Computed values

LaCeCu2O2Se2 in P4mm
functional: r²SCAN
shortest Ce–O distance: 2.35 Å
shortest La–O distance: 2.38 Å
shortest Cu–Se distance: 2.50 Å

monoclinic KTlBe₂F₈ (potassium thallium beryllium fluoride) in C2/m
functional: HSE
calculated E_gap: 5.1 eV